DFT results

crystal; symmetry; case; theory; result
HgKAs; P6_3mc, no. 186; in the KSnAs lattice; GGA-PBEsol; "⟨d_NN⟩ 2.806 Å; mean distance between the mercury site and the 3 closest atoms 2.488 Å"
MnHgS2; P3m1; on the lattice of CdHgS2; GGA-PBEsol; "⟨d_NN⟩ 2.487 Å; mean distance between the manganese site and the 4 closest atoms 2.482 Å"